First-principles data

La3Ag3Sb4 [I-43d, cubic] / r2SCAN+rVV10 / elastic constant (C11): 120 GPa / elastic constant (C12): 47.6 GPa / elastic constant (C44): 41.6 GPa
SrMnOS [Cmc21, orthorhombic] / r2SCAN meta-GGA / mean Bader charge (Sr): 1.56 e / mean Bader charge (Mn): 1.29 e / mean Bader charge (O): -1.42 e / mean Bader charge (S): -1.42 e
HgZn2Te3 [Cc, monoclinic] / HSE06 hybrid DFT / calculated band gap: 1.44 eV
Y8CO4N3 [R-3m, rhombohedral] / r2SCAN meta-GGA / daylight through a 10 nm film: 89 % / width of hyperbolic range: 0.00 eV / mean interband ε2 from 800 to 2500 nm: 0.57
Mn2Au4Zn3 [C2/m] / r2SCAN meta-GGA / electrons per atom (filled shells, Mn 3d): 5.5 / band centre from the Fermi level (filled shells, Mn 3d): -3.51 eV / electrons per atom (filled shells, Au 5d): 9.7 / band centre from the Fermi level (filled shells, Au 5d): -5.21 eV / electrons per atom (filled shells, Zn 3d): 10 / band centre from the Fermi level (filled shells, Zn 3d): -7.83 eV
Er2Co2Al [Immm, orthorhombic] / r2SCAN meta-GGA / net moment without 4f moments: 0.00 μB per formula unit
Zr6PtAl2 [P-62m, hexagonal] / r2SCAN meta-GGA / field gradient Vzz (Al): 3.30 ×10²¹ V/m² / field gradient's asymmetry (Al): 0.00 / quadrupole coupling size (Al): 11.7 MHz / highest NQR line (Al): 3.51 MHz
Ca2Cu7Al [P-4m2, tetragonal] / r2SCAN meta-GGA / permittivity at 633 nm (ε1): -14 / permittivity at 633 nm (ε2): 8.1